PBEsol gives a 2D slab of FeSe (remark: doubtful) a formation energy from the elements of -0.29 eV per atom.
LDA gives K2Ge2Se5 in C2/c a Ge-site bond length averaged over the 5 nearest neighbours of 2.590 Å.